First-principles data

crystal  symmetry  system  theory  remark  result
tetragonal Zn2Pt9Cr  P4/mmm  -  r2SCAN+SOC  -  magnetocrystalline anisotropy K 1.36 MJ/m³; MAE 1.5 meV per magnetic atom
PbSb2O6-type CaSb2O6  P-31m  interstitial Ca, in the growth that favours it most  r2SCAN with HSE06 band edges  further charges may be stable  ΔH_f (E_F = E_VBM + E_g/2) 1.05 eV
RhO  P42/mmc  -  DFT (r2SCAN)  -  T_CW 39 K
monoclinic NbBa2O4  P2_1/c  -  DFT (r2SCAN)  -  barium 5p occupation number per atom 5.9; normalized first moment of the occupied Ba 5p projected density of states about the VBM -13.48 eV; niobium 4d occupation number per atom 2.9; normalized first moment of the occupied Nb 4d projected density of states about the VBM -5.24 eV; oxygen 2p occupation number per atom 5.0; normalized first moment of the occupied O 2p projected density of states about the VBM -4.55 eV
tetragonal scheelite BiVO4  I41/a  -  GW (G₀W₀@r2SCAN)  -  calculated smallest valence-to-conduction band separation at the same k-point 3.37 eV; calculated energy gap including spin-orbit interaction 3.16 eV; calculated SOC-corrected minimum direct gap 3.23 eV
orthorhombic CaLiN  Pnma  holes  HSE06+SOC  -  Seebeck coefficient S at room temperature and doping concentration 1e+18 cm⁻³ 663 μV/K; Seebeck coefficient S at room temperature and doping concentration 1e+19 cm⁻³ 465 μV/K; Seebeck coefficient S at room temperature and doping concentration 1e+20 cm⁻³ 275 μV/K; Seebeck coefficient S at room temperature and doping concentration 1e+21 cm⁻³ 138 μV/K
hexagonal Ba3BO3P  P6_3/mmc  gadolinium on the barium site (Gd_{Ba}), Wyckoff position 2b at (0, 0, 0.25)  r2SCAN with HSE06 band edges  further charges may be stable; 4f levels left out  (1+/0) level relative to the valence band maximum 2.21 eV; (1+/0) level's depth below the conduction band minimum 0.06 eV
Sr(BrO3)2·H2O  C2/c  holes  HSE06+SOC  The holes are so heavy that they may hop rather than move in bands, which the calculation assumes  Seebeck coefficient S at room temperature and doping concentration 1e+18 cm⁻³ 772 μV/K; Seebeck coefficient S at room temperature and doping concentration 1e+19 cm⁻³ 573 μV/K; Seebeck coefficient S at room temperature and doping concentration 1e+20 cm⁻³ 375 μV/K; Seebeck coefficient S at room temperature and doping concentration 1e+21 cm⁻³ 178 μV/K
CoRh2Ir  I-4m2  -  r2SCAN+SOC  -  μ_orb of Ir (spins ∥ c) 0.029 μ_B; Ir orbital moment for magnetization along [110] 0.017 μ_B
ZrFe2SiP  I4mm  -  DFT (r2SCAN)  -  average spin moment per Fe atom including induced moments 0.75 μ_B
Pb2ZrTiO6  P4mm  electrons  HSE06+SOC  -  maximum PF/τ at room temperature 6.0 ×10¹⁰ W/(m K² s); maximum PF/τ at 600 K 20 ×10¹⁰ W/(m K² s); maximum PF/τ at 900 K 36 ×10¹⁰ W/(m K² s)
tetragonal ordered Mg0.2Cd0.8Te  I-4m2  -  r2SCAN+rVV10  -  vibrational Helmholtz free energy at 50 K 19 meV per atom; vibrational Helmholtz free energy at 100 K 11 meV per atom; vibrational Helmholtz free energy at 200 K -20 meV per atom; vibrational Helmholtz free energy at 298 K -62 meV per atom; vibrational Helmholtz free energy at 600 K -235 meV per atom; vibrational Helmholtz free energy at 1000 K -525 meV per atom
Ir2FeAl  P4/mmm  193Ir Mössbauer spectrum  DFT (r2SCAN)  -  quadrupolar splitting for Ir 0.21 mm/s; Ir-site V_zz 1.35 ×10²¹ V/m²; asymmetry parameter of the electric field gradient at Ir 0.00
monoclinic TiGeO4  P2_1/c  aluminum on the germanium site (Al_{Ge}), under the most favorable growth conditions for the defect  r2SCAN with HSE06 band edges  -  ΔH_f (E_F = E_VBM + E_g/2) 0.26 eV
tetragonal ordered Ba0.5Ca0.5Te2  P4/nbm  -  r2SCAN+SOC  The undoped crystal's own electrons and holes change the coefficient by 10 μV/K or more up to 10¹⁹ per cm³ at 600 K and up to 10¹⁹ at 900 K, and the second set's often at heavier doping and lower temperature too. Those values, of which some even have their sign reversed, hang on the gap, and on giving electrons and holes the same relaxation time. r2SCAN usually makes a gap too narrow. HSE06 gives these bands a gap of 0.80 eV  S (undoped, 300 K) 23 μV/K
Zr2OsPtBi2  I-42d  -  DFT (r2SCAN)  -  Os quadrupolar coupling magnitude 19.7 MHz; max. NQR freq. (Os) 9.84 MHz